MS2 gives Al2Zn2MgCa [P-3m1, no. 164] (remark: doubtful: it includes the strain energy of another functional's geometry) a formation energy from the elements of -0.16 eV atom⁻¹.
PBEsol gives ordered In0.8Al0.2N [I-4m2, no. 119] a polycrystalline shear modulus in the Voigt-Reuss-Hill approximation of 61.10 GPa, a Hill-averaged Young's modulus of 161.0 GPa, a C11 of 249.6 GPa, a C12 of 67.18 GPa, a C13 of 124.7 GPa and a C33 of 188.7 GPa.
PBEsol gives CdZn3Mg2Se4Te2 [P1, no. 1] a formation energy from the elements of -0.72 eV atom⁻¹.
MS1 predicts that VF2Cl2 [P2/c, no. 13] (at 1.5 GPa) has a maximum spin magnetic moment on a single atom of 0.990 Bohr magnetons.
rSCAN gives NiS2 [P-3m1, no. 164] (fixed NiSe2 cell) a density of states within about 0.2 eV of the Fermi energy of 0.492 states/eV per atom and an avg. Fermi velocity v_F of 3.168 10⁵ m/s.
PBEsol predicts that Hf6NiGe2 [P-62m] (+1% uniaxial strain along [0001]) (remark: without LO-TO splitting) has a top zone-centre optical mode of 221 cm⁻¹.
PET-OMat-S (machine-learned potential) predicts that anatase-type ZrO2 has an energy difference ΔE with respect to the P21/c phase of 7.09 meV atom⁻¹.
RPA@r2SCAN gives AlAgTe2O8 [C2/m, no. 12] a formation energy from the elements of -1.28 eV atom⁻¹.
r2SCAN predicts that HfGeO4 [Pmn21, no. 31] (remark: doubtful) has a directionally averaged hole effective mass (harmonic mean) of 2.140 m_0.
HSE06 gives Ag2NaInBr4 [P2/m] a mean bond length between the Ag site and its 6 nearest neighbours of 2.951 Å.
AM05 predicts that La3Al [Pm-3m] has a mean atomic volume of 29.3 Å^3/atom.
r2SCAN+rVV10 predicts that YNiGe2 [R-3m] has a product of resistivity and electron mean free path in the ab plane of 18.16 10⁻¹⁶ Ω m² and a c-axis resistivity–mean free path product of 16.59 10⁻¹⁶ Ω m².
MACE-MPA-0 (machine-learned potential) predicts that cubic ZrCaF6 (under biaxial strain of +1.6% in the (001) plane) has a mean atomic volume of 20.8 Å^3/atom.
HSE06 predicts that InGa3As2Sb2 [R3m] (-1.5% biaxial strain in the (11-20) plane) has a mean atomic volume of 26.8 Å^3/atom.
PET-OMat-S (machine-learned potential) gives Ba4PI5 [C2/m] a formation energy from the elements of -1.74 eV atom⁻¹.
PBEsol+DMFT predicts that Al2RuCa [P4/mmm, no. 123] (fixed CaRuGa2 cell) has a highest long-lived on-site d-electron moment in the paramagnetic (PM) phase of 0.000 Bohr magnetons, a maximum equal-time d-shell moment of 1.376 Bohr magnetons and a ratio of the quasiparticle effective mass to the band mass of 1.039.
r2SCAN+D3(BJ) gives TiMo2SnS8 [P2/m] a density of states within about 0.4 eV of the Fermi energy of 0.391 states/eV per atom, a spin polarization around the Fermi energy of 44.58 %, a highest Gamma-point phonon wavenumber of the calculated cell of 370.1 cm⁻¹ and a maximum spin magnetic moment on a single atom of 1.220 Bohr magnetons.
PET-OMat-S (machine-learned potential) gives ordered Ta0.25Nb0.75C [I4/mmm, no. 139] a θ_D from elastic constants of 611.3 K.
PBEsol+DMFT gives güggenite (Cu2MgO3) a highest long-lived on-site d-electron moment in the paramagnetic (PM) phase of 0.852 Bohr magnetons and a maximum equal-time d-shell moment of 0.936 Bohr magnetons.
PET-MAD-S 1.6+D3(BJ) (machine-learned potential) predicts that In3Ga2As2Bi3 [R3m, no. 160] (remark: without LO-TO splitting) has a top zone-centre optical mode of 241 cm⁻¹.
PBE0 predicts that BSi2As [I-42d] (-1.5% biaxial strain in the (001) plane) has a calculated minimum direct band gap of 1.274 eV.
SCAN predicts that ScAg4Al [F-43m] (remark: doubtful) has a density of states within about 0.2 eV of the Fermi energy of 0.220 states/eV per atom.
PET-OMat-S (machine-learned potential) predicts that rhombohedral BiFeO3 [R3c] (-1% biaxial strain in the (10-10) plane) (remark: without LO-TO splitting) has a top zone-centre optical mode of 630 cm⁻¹. When unstrained BiFeO3 (rhombohedral R3c) is measured, the highest zone-centre phonon is 525 cm⁻¹ (bulk sample, E mode, Raman spectroscopy).
r2SCAN+D3(BJ)-ATM+SOC predicts that Ga3Ru2 [I4/mmm, no. 139] (under uniaxial strain of +0.75% in the [100] direction) has a mean atomic volume of 13.7 Å^3/atom.
LDA gives Pt5Mo [Cmmm, no. 65] a calculated band-gap energy of 0.00 eV.
PBEsol predicts that Cd4BeSSe4 [Imm2, no. 44] has an average electron effective mass of 0.10 m_0.
r2SCAN gives ZnHgCdSe3 [Pmm2, no. 25] a minimum optical phonon frequency ω_min at the Γ point (imaginary modes negative) of 21.73 cm⁻¹, an average lattice thermal conductivity at room temperature of 1.344 W/(m·K) and an average κ_L at room temperature (isotopically pure) of 1.352 W/(m·K).
PET-OMAD-S (machine-learned potential) predicts that Mg2Ge [P4/nmm, no. 129] (remark: without LO-TO splitting) has a top zone-centre optical mode of 305 cm⁻¹.
r2SCAN gives InPS2Se2 [P1, no. 1] (remark: doubtful) a directionally averaged hole effective mass (harmonic mean) of 0.804 m_0.
PBEsol gives CsBr [P63/mmc] (started as P63/mmc) a v_t (polycrystal) of 1.171 km s⁻¹ and a θ_D from elastic constants of 108.8 K. When CsBr (CsCl structure, Pm-3m) is measured, the transverse speed of sound is 1.393 km/s (polycrystal, derived from elastic constants and density, VRH average). When CsBr (CsCl type, Pm-3m) is measured, the Debye temperature is 130 K (calorimetric).
HSEsol gives Cd2PbSeTe2 [Cm, no. 8] a calculated band-gap energy of 1.83 eV.
PBEsol gives Mo2Ti3 [R-3m, no. 166] (under biaxial strain of -1% in the (0001) plane) a density of states within about 0.2 eV of the Fermi energy of 1.290 states/eV per atom, a strain energy E_s of 3.001 meV atom⁻¹ and an average in-plane normal stress (+ tensile, − compressive) of -3.010 GPa.